First-principles data

r²SCAN+rVV10 predicts that Rb3In2Bi3 (space group Cmcm) has a bulk modulus K of 19 GPa.
DFT (LDA) gives Y8C3O2 (space group C2/m) a bulk modulus K of 92 GPa.
DFT-r2SCAN gives CrNb3S6 (space group P6_322) a bulk modulus K of 90 GPa.
DFT-r2SCAN predicts that Ca3EuO4 (space group P4/mmm) has a bulk modulus K of 112 GPa.
r²SCAN+rVV10 predicts that Sr2Fe2O5 (space group Pbam) has a bulk modulus K of 125 GPa.
DFT-r2SCAN gives Ni3AlO6 (space group P-3m1) a bulk modulus K of 173 GPa.
DFT-r2SCAN predicts that Hf2NiAl3 (space group R-3m) has a bulk modulus K of 140 GPa.
DFT-r2SCAN predicts that Ni3RhSi2 (space group Pmc2_1) has a bulk modulus K of 225 GPa.
r²SCAN+rVV10 predicts that tetragonal SiS2 has a bulk modulus K of 33 GPa.
DFT-r2SCAN gives Nd2NiRu (space group P21/m) a bulk modulus K of 67 GPa.
DFT-r2SCAN gives TbAu6Zn6 (space group Immm) a bulk modulus K of 113 GPa.
r²SCAN+U gives Sr15CaCu8Ir8O48 (space group I-4) a bulk modulus K of 142 GPa.